According to PBEsol, Zr$_{3}$Nb$_{3}$Ir$_{2}$ in R32 has an E$_{f}$ of -0.4 eV/atom. According to PET-OMAD-S (machine-learned potential), Ga$_{5}$Al$_{3}$As$_{8}$ in R3m has an E$_{f}$ of -0.4 eV/atom. According to PET-MAD-S 1.6 (machine-learned potential), In$_{7}$Al in P$\bar{6}$m2 has an E$_{f}$ of 0.1 eV/atom. According to r²SCAN+D3(BJ)-ATM, AlIn$_{2}$GaS$_{2}$Se$_{4}$ in P1 (remark: doubtful: it includes the strain energy of another functional's geometry) has an E$_{f}$ of -0.8 eV/atom. At the LAK level, Ru$_{3}$Ga in I4/mmm (remark: doubtful: it includes the strain energy of another functional's geometry) shows an E$_{f}$ of 0.0 eV/atom. According to HSE06, CaMgSe$_{2}$ in P4/mmm (remark: doubtful: it includes the strain energy of another functional's geometry) has an E$_{f}$ of -1.7 eV/atom. According to LDA, TiNbCo10 in C2/m (remark: doubtful: it includes the strain energy of another functional's geometry) has an E$_{f}$ of -0.1 eV/atom. According to revTPSS, Cs$_{2}$SrZn$_{2}$S$_{4}$ in C2/m (remark: doubtful: it includes the strain energy of another functional's geometry) has an E$_{f}$ of -1.3 eV/atom. According to LAK, HfZrNbN3 in P63mc (remark: doubtful: it includes the strain energy of another functional's geometry) has an E$_{f}$ of -1.5 eV/atom. Measurements on Na2TeO4 (phase not stated) find a formation enthalpy of -313 kcal/mol (298 K). According to r²SCAN, sodium tellurate(VI) in I4/mmm has an E$_{f}$ of -1.5 eV/atom. According to r²SCAN-L, TiNb in Cmmm has an E$_{f}$ of 0.1 eV/atom. According to MACE-MPA-0 (machine-learned potential), chalcopyrite BeCN$_{2}$ in I$\bar{4}$2d has an E$_{f}$ of -0.5 eV/atom. According to HSE06, SnZnTe$_{2}$ in P3m1 (remark: doubtful: it includes the strain energy of another functional's geometry) has an E$_{f}$ of -0.3 eV/atom. At the r²SCAN level, LiThNS in R$\bar{3}$m shows an E$_{f}$ of -2.0 eV/atom. According to TM, KLiCdS$_{2}$ in P3m1 has an E$_{f}$ of -1.1 eV/atom. At the r²SCAN+SOC level, TiRhAg in C2/c shows an E$_{f}$ of -0.4 eV/atom.